Computed values

formula	symmetry	system	method	remark	electrical resistivity at 300 K [micro-ohm cm]
CaIrGe$_{3}$	I4mm	-	DFT-r2SCAN	-	31.6
Hf$_{2}$ZrVN$_{4}$	P3m1	on the lattice of Hf2ZrTaN4	DFT-PBEsol	-	79.5
YPt$_{2}$Zn$_{3}$	Imm2	-	DFT-r2SCAN	-	31.6
BaAuSi	Pmma	-	DFT-PBEsol	-	32.2
Sc6Sn2C	P-3m1	-	DFT-r2SCAN	-	78.8
VRu$_{2}$Zn	P4/mmm	-	DFT-r2SCAN	-	27.6
VWPd$_{2}$	Cmmm	-	DFT-r2SCAN	-	20.2
RhP (rhodium monophosphide)	Pnma	-	DFT-r2SCAN	-	66.4
Zr$_{2}$N	P-31m	-	DFT-PBEsol	-	106.4
TiTaAl6	C2/m	-	DFT-PBEsol	-	16.6
VW$_{2}$N$_{3}$	R32	-	DFT-PBEsol	-	14.2
NbSi$_{2}$C$_{3}$	P6$_{3}$mc	-	DFT-PBEsol	doubtful	136.8